Simulation summary

hydroxylated α-cristobalite SiO2(101) (4.9 OH/nm², single silanols), etch step (*CH2)(*O)2SiF + HF(g) + H2O(g) → (*CH2)(*O)SiF2 + *OH + H2O(g) (HF breaking the Si-O back bond, with H2O as the proton's relay; CH2 in place of one of the site's O neighbours), simulation cell of 1.63 nm² by r2SCAN+rVV10 (remark: not checked against measurements; a better way to the gas may need less) -> desorption energy E_des of the volatile product 0.56 eV
C15 RbBi2, DFT-r2SCAN optimised crystal structure by r²SCAN (remark: without dispersion, so weakly bound layers or chains may lie too far apart) -> vF (Fermi-surface average) 12.0 ×10⁵ m/s